Computed values

Calculations on SnCa₂SiO₆ [C2/m, no. 12] with HSE yield an elastic Debye temperature of 672.5 K.
Calculations on Al₂GeS [I4̄2d, no. 122] with GGA-PBEsol yield an elastic Debye temperature of 388.9 K.
With GGA-PBEsol, we obtain for InAuPdLa [R3m, no. 160] an elastic Debye temperature of 193.8 K.
Calculations on TeSO₄ [Ima2, no. 46] with MACE-MPA-0 (machine-learned potential) yield an elastic Debye temperature of 281.8 K.
Calculations on Zr₃HfY₃LaO₁₄ [R3̄m, no. 166] with SevenNet-0 (machine-learned potential) yield an elastic Debye temperature of 508.6 K.
With SevenNet-0 (machine-learned potential), we obtain for Ti4Ta3VN4 [I4mm] an elastic Debye temperature of 423.1 K.
With MACE-MPA-0 (machine-learned potential), we obtain for CdCs₂GeS₃O [P1, no. 1] an elastic Debye temperature of 155.2 K.
With MACE-MPA-0 (machine-learned potential), we obtain for AlTiBr₅Cl [P1, no. 1] an elastic Debye temperature of 251.9 K.
Calculations on PtZr₂Si₂ [Immm, no. 71] with GGA-PBEsol yield an elastic Debye temperature of 449.8 K.
Calculations on Al₂Ni₃Ru₂Si₃ [Amm2, no. 38] with r²SCAN yield an elastic Debye temperature of 500.4 K.
With PET-OMat-S (machine-learned potential), we obtain for FeNi4Pt4 [I4/mmm] an elastic Debye temperature of 343.6 K.
With GGA-PBEsol, we obtain for CuFeHf₂ [Fm3̄m, no. 225] an elastic Debye temperature of 269.9 K.